{"formula": "amorphous InGaZnO₄ cooled from the melt at 270 K/ps", "case": "O atom (bonded to 1 In, 1 Ga and 1 Zn; 3.73 Å from the defect) at interstitial H (charge +1; as a hydroxyl; nearest metals Ga at 2.4 Å, In at 2.6 Å, In at 2.8 Å, Zn at 2.9 Å and Ga at 3.1 Å)", "xc": "DFT-r2SCAN", "remark": "such values missed their lab check; a learned potential made the glass", "¹⁷O quadrupolar coupling constant C_Q [MHz]": -3.49, "EFG asymmetry parameter η": 0.86}
{"formula": "amorphous In2O3", "case": "O atom (bonded to 4 In; 3.04 Å from the defect) at an O vacancy holding one H (charge +1; as H on metal; the missing O was bonded to 3 In; nearest metals In at 2.3 Å, In at 2.7 Å, In at 2.8 Å, In at 2.8 Å and In at 3.6 Å)", "xc": "HSE06 on r²SCAN geometries", "remark": "such values missed their lab check; a learned potential made the glass", "¹⁷O quadrupolar coupling constant C_Q [MHz]": -1.39}
{"formula": "amorphous Ga-Zn oxide (Ga:Zn = 5:1)", "case": "O atom (bonded to 2 Ga and 1 Zn; 2.87 Å from the defect) at an O vacancy holding one H (charge +1; as H on metal; the missing O was bonded to 3 Ga; nearest metals Ga at 2.0 Å, Ga at 2.4 Å, Ga at 2.5 Å, Ga at 3.1 Å and Zn at 3.5 Å)", "xc": "DFT-r2SCAN", "remark": "such values missed their lab check; a learned potential made the glass", "¹⁷O quadrupolar coupling constant C_Q [MHz]": 5.47, "EFG asymmetry parameter η": 0.13}
{"formula": "non-crystalline In–Ga–Zn oxide with [In]:[Ga]:[Zn] = 4:1:1", "case": "O atom (bonded to 3 In and 1 Ga; 3.89 Å from the defect) at interstitial H (charge -1; as a hydroxyl; nearest metals Zn at 2.3 Å, In at 2.5 Å, In at 2.6 Å, In at 2.6 Å and In at 2.8 Å)", "xc": "DFT-r2SCAN", "remark": "such values missed their lab check; a learned potential made the glass; it may ionize in a larger cell; metals trap two of the electrons, and in HSE06 such forms are almost never as stable as charge +1", "¹⁷O quadrupolar coupling constant C_Q [MHz]": 2.93, "EFG asymmetry parameter η": 0.27}
{"formula": "non-crystalline In-Zn oxide of metal composition In:Zn = 1:5", "case": "O atom (bonded to 4 Zn at 1.94 to 2.01 Å), no defects, quench #1", "xc": "LAK on r²SCAN geometries", "remark": "such values missed their lab check; a learned potential made the glass", "¹⁷O quadrupolar coupling constant C_Q [MHz]": -1.73}
{"formula": "amorphous form of Ga₂O₃", "case": "O atom (bonded to 3 Ga at 1.86 to 2.09 Å), no defects, quench #1", "xc": "HSE06 on r²SCAN geometries", "remark": "such values missed their lab check; a learned potential made the glass; the sign means little, as η is near 1", "¹⁷O quadrupolar coupling constant C_Q [MHz]": -4.97}
{"formula": "non-crystalline In-Ga oxide of metal composition In:Ga = 1:5", "case": "O atom (bonded to 3 Ga; 2.67 Å from the defect) at an O vacancy holding one H (charge -1; as H on metal; the missing O was bonded to 3 Ga; nearest metals Ga at 2.1 Å, Ga at 2.2 Å, Ga at 2.3 Å, Ga at 3.1 Å and Ga at 3.7 Å)", "xc": "HSE06 on r²SCAN geometries", "remark": "such values missed their lab check; a learned potential made the glass; metals trap two of the electrons, and in HSE06 such forms are almost never as stable as charge +1; includes a lasting rearrangement of the glass", "¹⁷O quadrupolar coupling constant C_Q [MHz]": 5.10}
{"formula": "non-crystalline In–Ga–Zn oxide with [In]:[Ga]:[Zn] = 2:1:1", "case": "O atom (bonded to 2 In, 1 Ga and 1 Zn at 1.86 to 2.45 Å), no defects, quench #6", "xc": "r²SCAN with semicore states", "remark": "such values missed their lab check; a learned potential made the glass; the sign means little, as η is near 1", "¹⁷O quadrupolar coupling constant C_Q [MHz]": -3.15}
{"formula": "non-crystalline In-Ga oxide of metal composition In:Ga = 2:1", "case": "O atom (bonded to 4 In; to 3 In without the defect; 3.80 Å from the defect) at an O vacancy holding one H (charge -1; as H on metal; the missing O was bonded to 3 In and 1 Ga; nearest metals In at 1.7 Å, Ga at 2.2 Å, In at 2.2 Å, Ga at 2.5 Å and Ga at 3.5 Å)", "xc": "LAK on r²SCAN geometries", "remark": "such values missed their lab check; a learned potential made the glass; metals trap two of the electrons, and in HSE06 such forms are almost never as stable as charge +1", "¹⁷O quadrupolar coupling constant C_Q [MHz]": 3.07}
{"formula": "amorphous In-Ga-Zn oxide (In:Ga:Zn = 2:1:3)", "case": "O atom (bonded to 2 In and 1 Ga; 2.83 Å from the defect) at an O vacancy holding two H (charge +2; as one H on metal and a hydroxyl; the missing O was bonded to 1 In and 3 Zn; nearest metals Zn at 1.7 Å, Zn at 2.2 Å, Zn at 2.2 Å, In at 2.5 Å and Zn at 3.0 Å)", "xc": "HSE06 on r²SCAN geometries", "remark": "such values missed their lab check; a learned potential made the glass", "¹⁷O quadrupolar coupling constant C_Q [MHz]": 3.31}
{"formula": "amorphous In-Ga-Zn oxide (In:Ga:Zn = 1:4:1)", "case": "O atom (bonded to 3 Ga at 1.89 to 1.97 Å), defect-free, quenched sample 2", "xc": "r²SCAN with semicore states", "remark": "such values missed their lab check; a learned potential made the glass", "¹⁷O quadrupolar coupling constant C_Q [MHz]": 3.47}
{"formula": "non-crystalline In-Ga oxide of metal composition In:Ga = 1:1", "case": "O atom (bonded to 3 In and 1 Ga at 1.94 to 2.44 Å), no defects, quench #2", "xc": "HSE06 on r²SCAN geometries", "remark": "such values missed their lab check; a learned potential made the glass", "¹⁷O quadrupolar coupling constant C_Q [MHz]": 3.75}